La4Nb3VO16 in P-4, (001) surface by r2SCAN+rVV10 → surface formation energy 0.93 J m-2
orthorhombic In3AsP2(100) surface in Imm2 by r²SCAN → surface formation energy 0.67 J m-2
Pr3Cu4Si4 in Immm, (411) surface by r²SCAN → surface formation energy 1.24 J m-2
monoclinic Sr3Ga2P4(001) surface in C2/c by r²SCAN → surface formation energy 0.67 J m-2
triclinic V13Re2(023) surface in P-1 by r²SCAN → surface formation energy 2.74 J m-2
RuO2 in P42/mnm, (210) surface by r²SCAN → surface formation energy 1.60 J m-2
8H-silicon carbide(21-30) surface by r²SCAN → surface formation energy 3.40 J m-2; vs observed: SiC (hexagonal, P63mc): mean surface energy 3 J/m²
tetragonal ordered CuTe0.5S0.5(102) surface in P-4m2 by r²SCAN → surface formation energy 0.43 J m-2
orthorhombic Ca2Au3In5(061) surface in Cmc2_1 by r2SCAN+rVV10 → surface formation energy 1.03 J m-2
orthorhombic MgCd2O3(310) surface in Cmc2_1 by r²SCAN → surface formation energy 1.09 J m-2
monoclinic Cr3Rh7(100) surface in C2/m by r²SCAN → surface formation energy 2.39 J m-2
tetragonal ordered Mg0.2Cd0.8S(132) surface in I-4 by r²SCAN → surface formation energy 0.51 J m-2
LaRhIn5 in P4/mmm, (102) surface by r²SCAN → surface formation energy 0.93 J m-2
monoclinic ordered CdSnSb0.5As1.5(111) surface in C2 by r2SCAN+rVV10 → surface formation energy 0.61 J m-2
orthorhombic TmNiSi2(001) surface in Cmcm, no spin by r²SCAN → surface formation energy 1.52 J m-2
cubic NbCoSn(100) surface in F-43m, no spin by r²SCAN → surface formation energy 2.44 J m-2
monoclinic Rb2N2Cl(112) surface in C2/m by r2SCAN+rVV10 → surface formation energy 0.28 J m-2
ZrMo2Al4 in I4/mmm, (112) surface by r²SCAN → surface formation energy 2.13 J m-2
monoclinic bismuth disulfide(20-3) surface in C2/m by r2SCAN+D4 (remark: may be polar) → surface formation energy 0.53 J m-2
cubic Ho2Pd6Be(311) surface in Fm-3m by r²SCAN → surface formation energy 1.72 J m-2
monoclinic barium superoxide(11-1) surface in C2/c by r2SCAN+rVV10 → surface formation energy 0.51 J m-2
orthorhombic KSr2BiO5(001) surface in Immm by r²SCAN → surface formation energy 0.90 J m-2
alpha-cadmium sulfate(011) surface by r²SCAN → surface formation energy 0.36 J m-2
tetragonal SrAg2Bi2(102) surface in P4/nmm by r²SCAN → surface formation energy 0.51 J m-2
orthorhombic V3CAs(130) surface in Cmcm by r²SCAN → surface formation energy 1.35 J m-2
orthorhombic dicalcium stannide(101) surface in Pnma by r²SCAN → surface formation energy 0.75 J m-2
cubic ordered GaSb0.125As0.875(111) surface in F-43m by r²SCAN (remark: may be polar) → surface formation energy 0.99 J m-2
orthorhombic CsSmCdTe3(010) surface in Cmcm by r²SCAN (remark: may be polar) → surface formation energy 0.54 J m-2
monoclinic MgCd2Te3(010) surface in Cc by r²SCAN → surface formation energy 0.30 J m-2
Sc3IrO in Cmcm, (130) surface by r²SCAN → surface formation energy 1.28 J m-2
orthorhombic YCoSn(101) surface in Pnma by r²SCAN → surface formation energy 1.05 J m-2
orthorhombic Bi3InO6(130) surface in Cmc2_1 by r²SCAN → surface formation energy 0.45 J m-2